DFT results

Formula, Space group, Theory, Result
12H-Na2Ba6Cr2Ru2O17, -, r2SCAN, electron effective mass in the ab plane 7.7 m0
La5B2O2N4, "C2/m, no. 12", r2SCAN, electron occupation of the 5d subshell per lanthanum atom 1.5; normalized first moment of the occupied La 5d projected density of states about E_F -3.74 eV; electron occupation of the 4f subshell per lanthanum atom 0.2; normalized first moment of the occupied La 4f projected density of states about E_F -3.16 eV; electron occupation of the 2p subshell per boron atom 1.6; normalized first moment of the occupied B 2p projected density of states about E_F -4.88 eV
Na2ScPaSe4 (sodium scandium protactinium selenide), "P2/m, no. 10", r2SCAN, enthalpy of formation -1.66 eV per atom
Cs2VOF4·H2O, "C2/c, no. 15", r2SCAN+U, distance between the nearest oxygen and hydrogen atoms 0.98 Å; distance between the nearest vanadium and oxygen atoms 1.62 Å; distance between the nearest hydrogen and fluorine atoms 1.71 Å; distance between the nearest vanadium and fluorine atoms 1.92 Å; distance between the nearest cesium and fluorine atoms 2.94 Å
Eu2(C2O4)(HPO3)2·4H2O, P-1, r2SCAN, site-projected magnetic moment of Eu 5.95 μ_B
Rb2Mn2C12O12·2H2O, "P21/c, no. 14", r2SCAN+rVV10 shifted to the HSE06 gap, "b-axis refractive index at 589 nm 1.76; n (λ = 589 nm, E at 10° to c) 1.79; index of refraction at 589 nm approximately perpendicular to the bc-plane 1.83"
ScNiRuSi2 (scandium nickel ruthenium silicide), "I-4m2, no. 119", r2SCAN, ρ × λ (worst axis) 16.6 ×10⁻¹⁶ Ω m²
RbNa2Mn3(P2O7)2Cl, C2/c, r2SCAN+U, paramagnetic Curie–Weiss temperature -34 K
Sr2PuZrN4, P2/m, r2SCAN, saturation magnetization 0.38 T
Ti-Nb-Pd compound Ti2Nb3Pd, "P-1, no. 2", r2SCAN, second-order elastic constant C45 1.2 GPa; second-order elastic constant C46 -0.1 GPa; second-order elastic constant C56 -0.7 GPa
Y-Pd-Ga-Al compound YPdGa2Al4, "P4/mmm, no. 123", r2SCAN, second-order elastic constant C11 172 GPa; second-order elastic constant C12 45.3 GPa; second-order elastic constant C13 79.5 GPa; second-order elastic constant C33 145 GPa; second-order elastic constant C44 66.3 GPa; second-order elastic constant C66 48.0 GPa
Ta-Nb-W compound TaNbW2, "P4/mmm, no. 123", r2SCAN, average Bader volume of Ta 14.8 Å3; average Bader volume of Nb 14.2 Å3; average Bader volume of W 19.1 Å3
LaMgGe, Pnma, r2SCAN, plasma frequency ω_p 2.29 eV; rms Fermi velocity ⟨v_F²⟩^(1/2) 3.63 ×10⁵ m/s; ρ_0λ product 37.2 ×10⁻¹⁶ Ω m²; smallest intraband plasma frequency 1.92 eV; Drude plasma energy (maximum over directions) 2.77 eV; ρλ product along the best axis 28.3 ×10⁻¹⁶ Ω m²
BaInCrF6, P3m1, r2SCAN+U, enthalpy of formation -3.19 eV per atom
Cu6BeSnS8 (copper beryllium tin sulfide), "F-43m, no. 216", HSE06, calculated energy gap 0.00 eV
BaGaAlTe4 (barium gallium aluminum telluride), "P4/nbm, no. 125", r2SCAN+rVV10, hole effective mass in the ab plane 0.79 m0; hole effective mass along the c axis 0.83 m0